[B3LYP-D4/C-PCM] second intermediate in the aqueous cleavage of the Si-C bond of SiF3-CH2Cl (a cluster model of a low-k film, as made or after a plasma) by HF2⁻, 3 further explicit waters, etchant at 1 mol/L, associative path; at this point: adduct: interatomic distance r(Si-C) for the bond to the departing group = 1.940 Å
[B3LYP-D4/C-PCM] the first transition state in the aqueous cleavage of the Si-C bond of Si(OSiH3)2(OH)-CH3 (a cluster model of a low-k organosilicate) by NH2O⁻, 3 further explicit waters, etchant at 1 mol/L, associative path; at this point: 2 Si-O bonds form and H transfer: interatomic distance r(Si-C) for the bond to the departing group = 1.891 Å, modulus of the imaginary frequency ωi = 171 1/cm
[ωB97X-D3(BJ)] transition state of the gas-phase protolysis SiF(CH3)2(N(CH3)2) + HF → SiF2(CH3)(N(CH3)2) + CH4, singlet path: d(Si–C) of the breaking bond = 2.11 Å, Mayer bond order for the Si-C bond being cleaved = 0.67, d(H–F) of the breaking bond = 1.21 Å, Mayer bond order for the H-F bond being cleaved = 0.37, r(Si–F) for the bond being formed = 2.03 Å, Mayer bond order (MBO) of the Si–F bond being formed = 0.47
[ωB97X-D3(BJ)] insertion reaction Si(CH₃)₄ + GeH₂ → CH₃GeH₂Si(CH₃)₂CH₃ in the gas phase: product Si-C distance for the bond that was broken = 3.57 Å, Mayer bond index for the cleaved Si-C bond in the product = 0.00, Si-Ge distance in the product (new bond) = 2.37 Å, Mayer bond order of the new Si-Ge bond in the product = 0.94, Ge-C distance in the product (new bond) = 1.96 Å, Mayer bond order of the new Ge-C bond in the product = 1.06
[ωB97X-D3(BJ)] complex of Ga(CH₃)₂F with SiF₃CH₃ formed when Ga(CH₃)₃ and SiF₄ exchange ligands in the gas phase, singlet: Si–C separation for the bond created by the reaction = 1.82 Å, Mayer bond order (MBO) of the Si–C bond created during the reaction = 1.20
[ωB97X-D3(BJ)] saddle point for the gas-phase Si(CH₃)₃(OH) + H₂O → Si(CH₃)₂(OH)₂ + CH₄ protonolysis reaction, singlet path: d(Si–C) of the breaking bond = 2.22 Å, Mayer bond order for the Si-C bond being cleaved = 0.61, d(H–O) of the breaking bond = 1.22 Å, Mayer bond order for the H-O bond being cleaved = 0.43, r(Si–O) for the bond being formed = 1.90 Å, Mayer bond order (MBO) of the Si–O bond being formed = 0.71
[ωB97X-D3(BJ)] vapour-phase ligand metathesis SiH₂(CH₃)(N(CH₃)₂) + AlH₃ → SiH₃N(CH₃)₂ + AlH₂(CH₃): R_Si–C (reacting bond in reactant 1) = 1.87 Å, BO_Mayer(Si–C) of the reacting bond in reactant 1 = 1.10, Hirshfeld stockholder charge of the first reactant's silicon atom = 0.36 e, internuclear distance of the reacting Al–H bond in the second reactant = 1.59 Å, Mayer bond order of the second reactant's reacting aluminum–hydrogen bond = 0.95, q(Al) (Hirshfeld, second reactant) = 0.49 e
[B3LYP-D4/C-PCM] second transition state in the aqueous cleavage of the Si-C bond of SiF3-C2H5 (a cluster model of a low-k film, as made or after a plasma) by OH⁻, 3 further explicit waters, etchant at 1 mol/L, associative path; at this point: Si-O forms, Si-C breaks and H transfer: interatomic distance r(Si-C) for the bond to the departing group = 2.210 Å, modulus of the imaginary frequency ωi = 1481 1/cm, bond-forming Si–O distance = 1.872 Å, entering group–reaction centre–leaving group angle = 78 deg